Computed values

Hf3ZrSe5Te3 (space group Pm), -4.5% biaxial strain in the (001) plane / HSE06 / computed electronic band gap: 0.00 eV
Bi2La (space group No. 64) / PBE / formation energy: -0.73 eV atom⁻¹
ordered In0.75Ga0.25Te (space group No. 97) / r2SCAN / effective mass of electrons: 0.17 m_0
Ge2Si (space group No. 31) / LDA / transverse wave speed c_T in a polycrystalline solid: 3.545 km s⁻¹ / Debye temperature from elastic constants: 420.8 K
epsilon-TaN (space group No. 189), (0001) biaxial strain, ε = -3% / PBEsol / out-of-plane strain ε_⊥ for the (0001) orientation: 1.671 %
AlInO3 (space group No. 8) / PBE / effective mass of electrons: 0.26 m_0
Mo2WS6 (space group No. 8), +1.5% strain applied along the [010] axis / PBE+D3(BJ) / maximum distance from W to its first-shell neighbors: 2.413 Å / avg. transverse strain ε_T: -0.328 %
VNb2HfC4 (space group No. 160), (0001) biaxial strain, ε = +0.5% / MACE-MPA-0 (machine-learned potential) / strain energy per atom: 0.922 meV/atom / average in-plane stress (tensile positive): 2.650 GPa
SnSi3C2Ge2 (space group Cmm2) / r2SCAN / formation energy: 0.38 eV atom⁻¹
CSi3 (space group No. 156) / LAK / mean atomic volume: 15.1 Å3/atom
NaCl-type SnAs / PBEsol (remark: without LO-TO splitting) / maximum zone-center phonon frequency (no LO-TO splitting): 98 cm-1
ordered W0.5Mo0.5STe (space group No. 187) / LDA / mean atomic volume: 20.0 Å3/atom